DFT results

Q: What does hybrid DFT (HSE06) give for rhombohedral NaLi$_{2}$In$_{3}$Rh$_{4}$F$_{24}$ (space group R$\bar{3}$)?
A: The calculated E$_{g}$ is 3.44 eV.

Task: estimate the r²SCAN+rVV10 result for tetragonal MgBeS$_{2}$ (space group I$\bar{4}$2d).
Answer: K$_{0}$ 77 GPa

Q: What does DFT (r2SCAN) give for the (110) surface of BaNi2P4 (space group Immm) (no spin)?
A: The γ$_{surf}$ is 0.88 J/m².

Task: estimate the DFT (PBEsol) result for hexagonal ZrMo$_{3}$N$_{6}$ (space group P6$_{3}$/mcm).
Answer: calculated E$_{g}$ 0.00 eV

Task: estimate the r²SCAN+U result for Ni(HCO2)2·2H2O (space group P21/c).
Answer: volume 9.2 Å3/atom

Task: estimate the r²SCAN+rVV10 result for the (110) surface of Li2BaTiSe4 (space group I-42m).
Answer: γ$_{surf}$ 0.48 J/m²

Task: estimate the DFT (r2SCAN) result for monoclinic CaMgAlPN$_{4}$ (space group Pc).
Answer: D$_{calc}$ 3.13 g/cm³, energy relative to competing phases 86 meV atom⁻¹ and cohesive energy 4.98 eV per atom

Task: estimate the the study of a defect (r²SCAN+rVV10, along one configuration coordinate) result for a Tl substitutional on Cd in trigonal Bi$_{2}$Cd$_{3}$I$_{12}$ (space group P$\bar{3}$1m).
Answer: full width at half-maximum (FWHM) of the defect-related PL band at 300 K 0.35 eV and Huang–Rhys parameter S of the defect center 33.6

Task: estimate the hybrid DFT (HSE06) result for rhombohedral CdZr$_{3}$Se$_{3}$S$_{4}$ (space group R$\bar{3}$).
Answer: calculated minimum direct energy gap 1.86 eV

Task: estimate the DFT (r2SCAN) result for the (001) surface of K2SrAl4Si4 (space group I4/mmm).
Answer: γ$_{surf}$ 0.10 J/m²

Q: What does DFT (r2SCAN) give for a (001)-oriented monoclinic Pd$_{2}$ZnSi surface (space group P2$_{1}$)?
A: The γ$_{surf}$ is 1.29 J/m².

Task: estimate the r²SCAN+rVV10 result for orthorhombic arsenic dioxide (space group Pna2$_{1}$).
Answer: K$_{0}$ 144 GPa